DFT results

DFT (r2SCAN) predicts that TaNbC2 (R-3m, No. 166) has a calculated density of 11.06 g cm⁻³, an energy relative to competing phases of 18 meV/atom, an atomisation energy per atom of 8.07 eV per atom and a DOS at the Fermi level of 0.33 per eV per atom.
DFT (r2SCAN) gives Sr2Pd2In (C2/c) a calculated density of 6.50 g cm⁻³, an energy relative to competing phases of -37 meV/atom, an atomisation energy per atom of 3.55 eV per atom and a DOS at the Fermi level of 0.31 per eV per atom.
DFT (r2SCAN) gives ScAl3O6 (R3) a calculated density of 4.00 g cm⁻³, an energy relative to competing phases of 56 meV/atom and an atomisation energy per atom of 6.57 eV per atom.
DFT (r2SCAN) predicts that Mg2Pt (Fddd) has a calculated density of 7.22 g cm⁻³, an energy relative to competing phases of 11 meV/atom, an atomisation energy per atom of 3.76 eV per atom and a DOS at the Fermi level of 0.32 per eV per atom.
DFT (r2SCAN) gives LiCuTiF6 (P312, No. 149) a calculated density of 3.95 g cm⁻³, an energy relative to competing phases of 56 meV/atom and an atomisation energy per atom of 4.73 eV per atom.
r2SCAN+rVV10 predicts that YPt3S4 (Pm-3n, No. 223) has a calculated density of 9.16 g cm⁻³, an energy relative to competing phases of 82 meV/atom, an atomisation energy per atom of 5.38 eV per atom and a DOS at the Fermi level of 0.43 per eV per atom.
DFT (r2SCAN) gives α-quartz germania a calculated density of 4.26 g cm⁻³ and an atomisation energy per atom of 4.95 eV per atom. In experiments on it, the density is 4.2797 g/cm³ (quartz form, X-ray) and the cohesive energy is 4.9094 eV per atom (hexagonal, 0 K).
DFT (PBE) gives GdScPd (P-62m) a calculated density of 7.24 g cm⁻³, an energy relative to competing phases of 28 meV/atom, an atomisation energy per atom of 4.44 eV per atom and a DOS at the Fermi level of 1.35 per eV per atom.
DFT (r2SCAN) gives Np3Ge5Si2 (Cmmm, No. 65) a calculated density of 9.33 g cm⁻³, an energy relative to competing phases of 53 meV/atom, an atomisation energy per atom of 4.60 eV per atom and a DOS at the Fermi level of 0.45 per eV per atom.
DFT (r2SCAN) gives NdNiSb (P4/nmm, No. 129) a calculated density of 7.99 g cm⁻³, an energy relative to competing phases of 96 meV/atom and a DOS at the Fermi level of 0.40 per eV per atom.
r2SCAN+rVV10 gives potassium hexachlorohafnate (K2HfCl6) (I4/m, No. 87) a calculated density of 3.23 g cm⁻³, an energy relative to competing phases of -100 meV/atom and an atomisation energy per atom of 4.14 eV per atom.
r2SCAN+rVV10 predicts that Li2ZrI6 (R-3, No. 148) has a calculated density of 4.71 g cm⁻³, an energy relative to competing phases of -22 meV/atom and an atomisation energy per atom of 3.21 eV per atom.
r2SCAN+rVV10 predicts that vacancy-ordered double perovskite Rb2SnBr6 (Fm-3m) has a calculated density of 4.30 g cm⁻³, an energy relative to competing phases of -103 meV/atom and an atomisation energy per atom of 2.96 eV per atom.
DFT (r2SCAN) predicts that PrThAl4 (P6/mmm, No. 191) has a calculated density of 5.57 g cm⁻³, an energy relative to competing phases of 14 meV/atom and a DOS at the Fermi level of 0.42 per eV per atom.
DFT (r2SCAN) gives Pt2NiGa (P4/mmm) (no spin) a calculated density of 15.73 g cm⁻³, an atomisation energy per atom of 5.16 eV per atom and a DOS at the Fermi level of 1.001 per eV per atom.
r2SCAN+rVV10 predicts that SrMgP2O7 (P21) has a calculated density of 3.43 g cm⁻³ and an atomisation energy per atom of 5.71 eV per atom.
DFT (r2SCAN) predicts that ScTi10As12 (R3m) has a calculated density of 5.69 g cm⁻³, an energy relative to competing phases of 38 meV/atom, an atomisation energy per atom of 4.73 eV per atom and a DOS at the Fermi level of 0.57 per eV per atom.
r2SCAN+rVV10 gives LuRu2Ge2 (I4/mmm, No. 139) a calculated density of 10.16 g cm⁻³, an energy relative to competing phases of -21 meV/atom, an atomisation energy per atom of 5.86 eV per atom and a DOS at the Fermi level of 0.44 per eV per atom.
DFT (r2SCAN) gives Y3Al4C5 (P3m1, No. 156) a calculated density of 4.19 g cm⁻³, an atomisation energy per atom of 5.68 eV per atom and a DOS at the Fermi level of 0.283 per eV per atom.
DFT (r2SCAN) gives ReRh6Ir4 (C2/m, No. 12) a calculated density of 17.00 g cm⁻³, an energy relative to competing phases of -5 meV/atom, an atomisation energy per atom of 6.33 eV per atom and a DOS at the Fermi level of 0.91 per eV per atom.
DFT (r2SCAN) gives ZnSbAsO6 (P312, No. 149) a calculated density of 6.12 g cm⁻³, an energy relative to competing phases of 60 meV/atom and an atomisation energy per atom of 4.11 eV per atom.
DFT (r2SCAN) gives rock-salt PaAs a calculated density of 10.52 g cm⁻³, an energy relative to competing phases of -166 meV/atom, an atomisation energy per atom of 5.83 eV per atom and a DOS at the Fermi level of 0.82 per eV per atom.
DFT (r2SCAN) predicts that ZrOsGe (Pnma, No. 62) has a calculated density of 11.63 g cm⁻³, an energy relative to competing phases of 41 meV/atom, an atomisation energy per atom of 6.56 eV per atom and a DOS at the Fermi level of 0.07 per eV per atom.
DFT (r2SCAN) predicts that CsLiY2O4 (P2/m, No. 10) has a calculated density of 5.02 g cm⁻³, an energy relative to competing phases of 63 meV/atom and an atomisation energy per atom of 5.70 eV per atom.
r2SCAN+rVV10 predicts that SrBiS2F (P4/nmm) has a calculated density of 5.58 g cm⁻³, an energy relative to competing phases of -6 meV/atom and an atomisation energy per atom of 4.33 eV per atom.
DFT (PBE) predicts that RePt (Pmma, No. 51) has a calculated density of 21.00 g cm⁻³, an energy relative to competing phases of 99 meV/atom, an atomisation energy per atom of 6.75 eV per atom and a DOS at the Fermi level of 0.90 per eV per atom.
DFT (r2SCAN) gives ThIr3B2 (P6/mmm, No. 191) a calculated density of 16.48 g cm⁻³, an energy relative to competing phases of 18 meV/atom, an atomisation energy per atom of 7.33 eV per atom and a DOS at the Fermi level of 0.36 per eV per atom.
r2SCAN+rVV10 gives sodium hexachloroplumbate (Na2PbCl6) (P21/c, No. 14) a calculated density of 3.46 g cm⁻³ and an atomisation energy per atom of 2.94 eV per atom.
r2SCAN+U gives La2CeO4S (R-3m) a calculated density of 6.15 g cm⁻³ and an energy relative to competing phases of 24 meV/atom.
r2SCAN+rVV10 predicts that CaAlSnH (P3m1, No. 156) has a calculated density of 3.80 g cm⁻³ and an atomisation energy per atom of 3.40 eV per atom.
r2SCAN+rVV10 gives CsCu2NbTe4 (Ama2, No. 40) a calculated density of 5.60 g cm⁻³, an energy relative to competing phases of -10 meV/atom and an atomisation energy per atom of 3.82 eV per atom.
DFT (r2SCAN) gives Ba2YBiO6 (R-3, No. 148) a calculated density of 7.00 g cm⁻³, an energy relative to competing phases of -92 meV/atom and an atomisation energy per atom of 5.43 eV per atom.